At the HSE06 level, MnNi5Ga6 (Immm) (remark: not the ground state; doubtful: it includes the strain energy of another functional's geometry) shows an E_f of -0.33 eV per atom.
At the r2SCAN level, MnCo7 (P4/mmm) shows an E_f of 0.04 eV per atom.